Si(100)-(2×1) passivated with one Cl per dimer atom (two per dimer), etch step (*Si)2(*SiCl)SiCl + Cl(g) → (*Si)(*SiCl)SiCl2 + *Si• (Cl• breaking the Si-Si back bond; biaxially strained by -2%), 1.14 nm² cell
functional: r2SCAN+rVV10
remark: its electronic state is in doubt; the radical is already chemically bound; without the halogen atom's spin-orbit coupling
zero-point energy contribution to the adsorption energy prior to reaction: 0.01 eV

hydroxylated (101) face of α-cristobalite SiO2 with 4.9 OH nm⁻² present as single silanols, band of the symmetric C-H stretch of CH3 bonded to Si (3 modes per cell) at the reacting site before the step O-SiMe3* + Al2Me6 → O-Al2Me5* + SiMe4 (earlier: SiMe3(NMe2) binds at O-H and loses NMe2 as HNMe2), 1.6 nm² cell
functional: r2SCAN+rVV10
avg. bond length (stretching bonds): 1.095 Å
Cartesian IFC between the bonded atoms in the bond direction: 30.0 eV/Å²

wurtzite GaN (P63mc), F_{i}–Be_{Ga}, charge -1, Cs symmetry, local vibrational mode: the 2nd highest of 7
functional: RPBE at r2SCAN's lattice
remark: may lie within the host's longitudinal optical band
harmonic vibrational wavenumber: 763 cm⁻¹

aqueous cleavage of the Si-O bond of SiF3-OAl(OH)3⁻ (a cluster model of a silicate of Al) by water (helped by H3PO4), 3 further explicit waters, etchant at 1 mol/L, associative path
functional: PBE0-D3(BJ)/SMD//B3LYP-D4
remark: this method missed its lab check; the vibrations don't confirm a saddle; the metal has fewer neighbors than in many solids, so may react far more easily than its film; the metal may hold too few waters; forms with a further bridge, which can be much lower, were left out
ΔG‡ at 25 °C (maximum rise in G from the reactants or any prior minimum): 53.9 kJ/mol
common logarithm of the transition-state theory (TST) rate per bond per second in 1 molar etchant at 25 °C: 3.4

ordered Hf0.5Zr0.5O2 (Pc), Y_{Zr}–C_{O}, polar orthorhombic phase, Hf and Zr in alternate (001) planes, charge +2, spin 1/2, on the O site with 2 Hf and 2 Zr at a mean 2.19 Å, about C1 symmetry, nucleus: Hf with 7 O at 2.03 to 2.27 Å, 3.23 Å from the atom with the most spin
functional: DD-PBE0 on HSE06 geometries
remark: the isotropic part lacks core polarization
¹⁷⁷Hf isotropic hyperfine parameter a_iso: 30.3 MHz
¹⁷⁷Hf anisotropic hyperfine parameter b (A∥ = a + 2b): 1.93 MHz

reaction Cu(hfac)(cod)* → Cu(cyclo[CH2CH2CHCHCH2CHCHCH])(hfac)* + H* on Al-terminated θ-CuAl2(001) precovered with 21.9 Cu per nm², 1.83 nm² cell, cod: 1,5-cyclooctadiene, hfac: hexafluoroacetylacetonate
functional: optB88-vdW//rev-vdW-DF2
remark: the same calculation in rev-vdW-DF2 missed its lab check on clean surfaces' barriers; the barrier may be far too high, as the path may not begin at the reactant's lowest pose; counts from the reactant's rearranged layer; the top may be too high, as its layer is in a higher form than the reactant's; the layer is metastable; it binds differently on the clean surface
coverage-induced shift of the transition-state energy from its clean-surface value, both relative to the gas phase: 1.08 eV

amorphous In-Ga oxide (In:Ga = 1:5), Ga atom (bonded to 5 O; 3.14 Å from the defect) at interstitial H (charge -1; as a hydroxyl; nearest metals Ga at 2.4 Å, Ga at 2.6 Å, Ga at 2.7 Å, Ga at 2.7 Å and Ga at 2.8 Å)
functional: LAK on r2SCAN geometries
remark: such values missed their lab check; a learned potential made the glass; metals trap two of the electrons, and in HSE06 such forms are almost never as stable as charge +1
C_Q(⁷¹Ga): -10.8 MHz

amorphous ternary oxide containing indium and zinc in a mole ratio of 5 to 1, O atom (bonded to 4 In at 2.06 to 2.46 Å), defect-free, quenched sample 5
functional: r2SCAN with semicore states
remark: such values missed their lab check; a learned potential made the glass
¹⁷O quadrupolar coupling constant C_Q: -3.23 MHz